Simulation summary

| Formula | Symmetry | System | Functional | Remark | Result |
|---|---|---|---|---|---|
| intermetallic Rh4Ni | I4/m, No. 87 | neutral rhodium vacancy (V_Rh), 30-atom cell | GGA-PBEsol | - | density of states within about 0.4 eV of the Fermi energy 1.533 states/eV per atom |
| ordered Hf0.5Ti0.5Ag | P4mm, No. 99 | - | PET-OMAD-S (machine-learned potential) | - | mean atomic volume 17.6 Å³ per atom |
| nickel gold indium antimonide (Ni2AuInSb) | P3m1, No. 156 | - | r²SCAN | - | density of states within about 0.4 eV of the Fermi energy 0.426 states/eV per atom |
| SnY8Sb3Te4 | R-3m, No. 166 | lutetium replacing yttrium (Lu_Y) (next to 2 Sb, 1 Sn and 3 Te), 12.5% Lu | optB88-vdW | - | density of states within about 0.4 eV of the Fermi energy 0.364 states/eV per atom |
| magnesium gold indium germanide (Mg3Au2In3Ge) | Cm, No. 8 | - | MACE-MPA-0 (machine-learned potential) | - | compression modulus 49 GPa |
| yttrium gold silicide (Y3Au4Si4) | Immm, No. 71 | neutral gold-on-silicon antisite defect (Au_Si) (3-fold site), 33-atom cell, from the pure elements | HSE | doubtful: it includes the strain energy of another functional's geometry | E_f 1.05 eV |
| IrGeP | Pmn21, No. 31 | neutral germanium vacancy (V_Ge), 24-atom cell, from the pure elements | HSE | doubtful: it includes the strain energy of another functional's geometry | E_f 3.06 eV |
| HoPO4 | I41/amd | (110) surface, 4.9 Å film | HSE | - | net spin moment 0.67 μB/atom |